Simulation summary

According to PET-OMat-S (machine-learned potential), Zr2Ir (I4/mcm) (+1.5% shear deformation between [100] and [001]) has an E(ε) − E(0) of 0.565 meV atom⁻¹ and a tangential stress of 0.588 GPa.
According to DFT-r2SCAN, RbBa2SbO (P4/mmm) has a volume per atom of 32.1 Å3/atom.
At the DFT-r2SCAN level, YFe2GeSi (I4mm) (remark: doubtful: it relaxed to a cell whose proportions differ from the given one's by over 8%) shows a density of states N(E) averaged over approximately EF ± 0.2 eV of 0.297 states/eV per atom, a spin polarisation in the vicinity of the Fermi level of 6.58 % and a maximum site-projected spin moment of 2.679 μB.
At the GAM level, SnSiO4 (I-4) (+4.5% biaxial strain in the (001) plane, other dimensions held) shows an E(ε) − E(0) of 8.788 meV atom⁻¹ and a ⟨σ∥⟩ (tension positive) of 2.026 GPa.